Simulation summary

| Compound | Space group | Case | experiment | Method | Result |
|---|---|---|---|---|---|
| K | Im-3m | - | a = 5.31 Å (bcc) | PBEsol | cell parameter a 5.215 Å |
| InGaAsP | I212121 | - | - | GW (G0W0 from PBEsol) | calculated band gap 1.00 eV |
| HgCd3S2Se2 | P3m1 | - | - | PBEsol | cell parameter a 4.228 Å; cell parameter along the c axis 13.80 Å |
| rutile WO2 | P42/mnm | (001) surface, 6.7 Å film | WO2 (P21/c): work function = 4.95 eV | PBEsol | WF 4.02 eV |
| GaAl2Sb3 | P3m1 | neutral antisite Ga on the Al sublattice (site 2 of 2), relative to the pure elements, supercell of 24 atoms | - | PBE | E_form 0.03 eV |
| A7 antimony | - | neutral C in an interstitial position, relative to the pure elements, supercell of 32 atoms | - | MACE-MPA-0 (machine-learned potential) | E_form 3.20 eV |
| chalcopyrite silver indium sulfide | I-42d | (110) face, film thickness 6.3 Å | - | r2SCAN | valence band maximum below the vacuum level 6.09 eV |
| In5Al2P6As | Imm2 | Zn substituting for Al (next to 4 P), 1 in 4 | - | SevenNet-l3i5 (machine-learned potential) | substitution energy 0.84 eV |